DFT (r2SCAN) predicts that Ge migration by the vacancy mechanism in θ-TaN (P-6m2) (path: the lowest for long-range travel within one plane, on Ta's site, paired with a vacancy of Ta) (remark: a rival form or path lies close; not checked against measurements) has a migration volume (positive if pressure raises the barrier) of 3.8 Å³, a slope of the migration barrier with tensile biaxial strain in the (001) plane of -155 meV/%, a slope of the migration barrier with tensile strain under uniaxial stress along [100] (minimum over orientations) of -81 meV/% and a slope of the migration barrier with tensile strain under uniaxial stress along [100] (maximum over orientations) of -4 meV/%.
hybrid DFT (HSE06) gives S_i diffusion in baddeleyite-type HfO2 (path: the lowest for long-range travel within one plane, charge +2) (remark: a rival form or path lies close; not checked against measurements) a migration volume (positive if pressure raises the barrier) of 9.5 Å³, a slope of the migration barrier with tensile biaxial strain in the (001) plane of 81 meV/% and a slope of the migration barrier with tensile strain under uniaxial stress along [100] of -57 meV/%.
hybrid DFT (HSE06) gives Si_i diffusion in AsGa (path: the lowest for long-range travel, charge +2) (remark: the same calculation in r2SCAN missed its lab check) a migration volume (positive if pressure raises the barrier) of 3.8 Å³, a slope of the migration barrier with tensile biaxial strain in the (001) plane (minimum over orientations) of -37 meV/%, a slope of the migration barrier with tensile biaxial strain in the (001) plane (maximum over orientations) of 16 meV/%, a slope of the migration barrier with tensile strain under uniaxial stress along [110] (minimum over orientations) of -99 meV/% and a slope of the migration barrier with tensile strain under uniaxial stress along [110] (maximum over orientations) of 62 meV/%.
DFT (r2SCAN) gives Ru_i diffusion in InP (path: the lowest for long-range travel, charge 0) (remark: a rival form or path lies close; this method missed its lab check) a migration volume (positive if pressure raises the barrier) of 2.0 Å³, a slope of the migration barrier with tensile biaxial strain in the (001) plane (minimum over orientations) of -17 meV/%, a slope of the migration barrier with tensile biaxial strain in the (001) plane (maximum over orientations) of 10 meV/%, a slope of the migration barrier with tensile strain under uniaxial stress along [110] (minimum over orientations) of -31 meV/% and a slope of the migration barrier with tensile strain under uniaxial stress along [110] (maximum over orientations) of 15 meV/%.
DFT (PBEsol) gives C_i diffusion in OZn (path: the lowest for long-range travel within one plane, charge +4) (remark: a rival form or path lies close; not checked against measurements) a migration volume (positive if pressure raises the barrier) of -2.2 Å³, a slope of the migration barrier with tensile biaxial strain in the (001) plane of 55 meV/%, a slope of the migration barrier with tensile strain under uniaxial stress along [100] (minimum over orientations) of 4 meV/% and a slope of the migration barrier with tensile strain under uniaxial stress along [100] (maximum over orientations) of 20 meV/%.
DFT (PBEsol) predicts that Br_i diffusion in C (Fd-3m) (path: the lowest for long-range travel, charge +1) (remark: the same calculation in r2SCAN missed its lab check) has a migration volume (positive if pressure raises the barrier) of -0.1 Å³, a slope of the migration barrier with tensile biaxial strain in the (001) plane (minimum over orientations) of -29 meV/%, a slope of the migration barrier with tensile biaxial strain in the (001) plane (maximum over orientations) of 22 meV/%, a slope of the migration barrier with tensile strain under uniaxial stress along [110] (minimum over orientations) of -261 meV/% and a slope of the migration barrier with tensile strain under uniaxial stress along [110] (maximum over orientations) of 282 meV/%.
DFT (r2SCAN) predicts that B migration by the vacancy mechanism in cubic Y2O3 (Ia-3) (path: the lowest for long-range travel, on Y's site, paired with a vacancy of Y, charge -3) (remark: a rival form or path lies close; not checked against measurements) has a migration volume (positive if pressure raises the barrier) of 4.2 Å³, a slope of the migration barrier with tensile biaxial strain in the (001) plane (minimum over orientations) of -318 meV/%, a slope of the migration barrier with tensile biaxial strain in the (001) plane (maximum over orientations) of 112 meV/%, a slope of the migration barrier with tensile strain under uniaxial stress along [110] (minimum over orientations) of -242 meV/% and a slope of the migration barrier with tensile strain under uniaxial stress along [110] (maximum over orientations) of 94 meV/%.
DFT (r2SCAN) predicts that Ru migration by the vacancy mechanism in fcc Ir (Fm-3m) (path: the lowest for long-range travel, on Ir's site, paired with a vacancy of Ir) (remark: a rival form or path lies close; the same calculation in PBEsol missed its lab check) has a migration volume (positive if pressure raises the barrier) of 4.2 Å³, a slope of the migration barrier with tensile biaxial strain in the (111) plane (minimum over orientations) of -161 meV/%, a slope of the migration barrier with tensile biaxial strain in the (111) plane (maximum over orientations) of -134 meV/%, a slope of the migration barrier with tensile strain under uniaxial stress along [100] (minimum over orientations) of -186 meV/% and a slope of the migration barrier with tensile strain under uniaxial stress along [100] (maximum over orientations) of 27 meV/%.
DFT (r2SCAN) predicts that Zr migration by the vacancy mechanism in bixbyite In2O3 (Ia-3) (path: the lowest for long-range travel, on In's site, paired with a vacancy of In, charge -2) (remark: a rival form or path lies close; not checked against measurements) has a migration volume (positive if pressure raises the barrier) of -3.7 Å³, a slope of the migration barrier with tensile biaxial strain in the (001) plane (minimum over orientations) of -107 meV/%, a slope of the migration barrier with tensile biaxial strain in the (001) plane (maximum over orientations) of 156 meV/%, a slope of the migration barrier with tensile strain under uniaxial stress along [110] (minimum over orientations) of -71 meV/% and a slope of the migration barrier with tensile strain under uniaxial stress along [110] (maximum over orientations) of 119 meV/%.
DFT (r2SCAN) predicts that Sb_i diffusion in zinc-blende GeSi (an ordered alloy, path: the lowest for long-range travel within one plane, charge -1) (remark: a rival form or path lies close; not checked against measurements) has a migration volume (positive if pressure raises the barrier) of 2.2 Å³, a slope of the migration barrier with tensile biaxial strain in the (001) plane (minimum over orientations) of -129 meV/%, a slope of the migration barrier with tensile biaxial strain in the (001) plane (maximum over orientations) of 98 meV/%, a slope of the migration barrier with tensile strain under uniaxial stress along [110] (minimum over orientations) of -98 meV/% and a slope of the migration barrier with tensile strain under uniaxial stress along [110] (maximum over orientations) of 63 meV/%.
RPBE predicts that H_i diffusion in Nb (path: the lowest for long-range travel) (remark: an unconfirmed saddle; the same calculation in PBEsol missed its lab check) has a migration volume (positive if pressure raises the barrier) of 0.1 Å³, a slope of the migration barrier with tensile biaxial strain in the (110) plane (minimum over orientations) of -39 meV/%, a slope of the migration barrier with tensile biaxial strain in the (110) plane (maximum over orientations) of 10 meV/%, a slope of the migration barrier with tensile strain under uniaxial stress along [100] (minimum over orientations) of -23 meV/% and a slope of the migration barrier with tensile strain under uniaxial stress along [100] (maximum over orientations) of 11 meV/%.
hybrid DFT (HSE06) predicts that Mg_i diffusion in Si (path: the lowest for long-range travel, charge +2) (remark: the same calculation in r2SCAN missed its lab check) has a migration volume (positive if pressure raises the barrier) of 4.5 Å³, a slope of the migration barrier with tensile biaxial strain in the (001) plane of -34 meV/%, a slope of the migration barrier with tensile strain under uniaxial stress along [110] (minimum over orientations) of -41 meV/% and a slope of the migration barrier with tensile strain under uniaxial stress along [110] (maximum over orientations) of 9 meV/%.
DD-r2SCAN predicts that vacancy-assisted diffusion of substitutional phosphorus on nitrogen sites in AlN (path: the lowest for long-range travel within one plane, charge +1) (remark: a rival form or path lies close; not checked against measurements) has a migration volume (positive if pressure raises the barrier) of 4.8 Å³, a slope of the migration barrier with tensile biaxial strain in the (001) plane of -24 meV/%, a slope of the migration barrier with tensile strain under uniaxial stress along [100] (minimum over orientations) of -51 meV/% and a slope of the migration barrier with tensile strain under uniaxial stress along [100] (maximum over orientations) of 55 meV/%.
hybrid DFT (HSE06) gives vacancy-assisted diffusion of substitutional nitrogen on oxygen sites in baddeleyite (O2Zr) (path: the lowest for long-range travel within one plane, charge +1) (remark: a rival form or path lies close; not checked against measurements) a migration volume (positive if pressure raises the barrier) of -1.3 Å³, a slope of the migration barrier with tensile biaxial strain in the (001) plane of -51 meV/% and a slope of the migration barrier with tensile strain under uniaxial stress along [100] of -7 meV/%.
DFT (r2SCAN) gives vacancy-assisted diffusion of substitutional fluorine on oxygen sites in hexagonal La2O3 (path: the lowest for long-range travel within one plane, charge +3) (remark: the pair may not be bound; a rival form or path lies close; not checked against measurements) a migration volume (positive if pressure raises the barrier) of 4.3 Å³, a slope of the migration barrier with tensile biaxial strain in the (001) plane of -52 meV/%, a slope of the migration barrier with tensile strain under uniaxial stress along [100] (minimum over orientations) of -24 meV/% and a slope of the migration barrier with tensile strain under uniaxial stress along [100] (maximum over orientations) of -1 meV/%.
DFT (PBEsol) gives H_i diffusion in hexagonal close-packed Ti (path: the lowest for long-range travel) (remark: a rival form or path lies close; this method missed its lab check) a migration volume (positive if pressure raises the barrier) of 1.8 Å³, a slope of the migration barrier with tensile biaxial strain in the (001) plane of -2 meV/%, a slope of the migration barrier with tensile strain under uniaxial stress along [100] (minimum over orientations) of -11 meV/% and a slope of the migration barrier with tensile strain under uniaxial stress along [100] (maximum over orientations) of 20 meV/%.